{"formula": "1T-TiS2", "sg": "P-3m1", "case": "Tm on Ti's site, in the growth that favours it most", "xc": "r²SCAN+rVV10 with HSE06 band edges", "remark": "further charges may be stable", "formation energy with Fermi level at valence band top (charge -1) [eV]": 1.52}
{"formula": "triclinic copper monofluorophosphate (CuPO₃F)", "sg": "P1̄", "case": "(011) surface plane, terminated by F over O", "xc": "r²SCAN", "moment within spheres of topmost atoms (Cu) [μB]": 0.71}
{"formula": "rhombohedral ThHTeBr", "sg": "R3m", "xc": "r²SCAN+rVV10", "layer strain when freed [%]": 0.0, "layer spacing in the crystal [Å]": 7.20, "shortest contact between layers [Å]": 4.00}
{"formula": "chalcopyrite ZnGeAs2", "sg": "I-42d", "case": "Li on Zn's site", "xc": "HSE", "transition level above valence band (0/-1) [eV]": 0.01, "transition level below conduction band (0/-1) [eV]": 1.02}
{"formula": "rhombohedral barium zirconium borate (BaZr(BO₃)₂)", "sg": "R3̄", "case": "V_Zr defect, in the growth that favours it most", "xc": "r²SCAN with HSE06 band edges", "formation energy with Fermi level at valence band top (charge +3) [eV]": 6.13, "formation energy with Fermi level at valence band top (charge 0) [eV]": 6.64, "formation energy with Fermi level at valence band top (charge -1) [eV]": 8.97, "formation energy with Fermi level at valence band top (charge -2) [eV]": 10.60, "formation energy with Fermi level at valence band top (charge -3) [eV]": 12.64, "formation energy with Fermi level at valence band top (charge -4) [eV]": 15.31}
{"formula": "orthorhombic ordered BaSe₀.₂₅S₀.₇₅", "sg": "Cmmm", "case": "vanadium substitutional on Ba, site 4j at 0 0.25 0.5, in the growth that favours it most", "xc": "r²SCAN+rVV10 with HSE06 band edges", "formation energy with Fermi level at valence band top (charge +4) [eV]": -0.27, "formation energy with Fermi level at valence band top (charge +3) [eV]": -0.57, "formation energy with Fermi level at valence band top (charge +2) [eV]": -0.54, "formation energy with Fermi level at valence band top (charge +1) [eV]": 0.40, "formation energy with Fermi level at valence band top (charge 0) [eV]": 2.15}
{"formula": "rhombohedral Ba₃Au₂", "sg": "R3̄m", "xc": "r²SCAN+rVV10", "nearest neighbours (Ba–Au) [Å]": 3.23}
{"formula": "hexagonal dysprosium hexacyanocobaltate (DyCo(CN)₆)", "sg": "P6₃/mmc", "case": "(112̄0) surface plane, terminated by 2 C over 2 N and DyCoC₂N₂", "xc": "r²SCAN", "remark": "4f levels left out", "tensile surface stress averaged over directions [N/m]": 0.2}
{"formula": "monoclinic YIn₃S₆", "sg": "P2₁/m", "case": "Mg_Y defect", "xc": "r²SCAN with HSE06 band edges", "transition level above valence band (+1/-1) [eV]": 0.91, "transition level below conduction band (+1/-1) [eV]": 1.07}
{"formula": "tetragonal Ba₂ZnO₂F₂", "sg": "I4/mmm", "case": "(110) surface plane, terminated by half a layer of O over Ba₂ZnF₂", "xc": "r²SCAN", "outer atoms move out from slab middle (O) [Å]": -0.17}
{"formula": "bixbyite yttrium oxide", "case": "Ba_Y defect, site 8a at 0 0 0", "xc": "HSE", "remark": "further charges may be stable", "zero phonon line (electron capture at charge 0) [eV]": 4.87, "relaxation energy (electron capture at charge 0) [eV]": 1.37, "mean phonon energy (electron capture at charge 0) [meV]": 52, "lower bound on the Huang Rhys factor (electron capture at charge 0)": 26.2, "classical barrier to nonradiative capture (electron capture at charge 0) [eV]": 2.24, "emission peak if radiative (electron capture at charge 0) [eV]": 3.50}
{"formula": "monoclinic Zr₂Cr₃Mn", "sg": "C2/m", "case": "(201̄) surface plane, terminated by half a layer of Cr over Zr", "xc": "r²SCAN", "moment within spheres of topmost atoms (Cr) [μB]": 3.46, "moment within spheres of topmost atoms (Mn) [μB]": 3.31}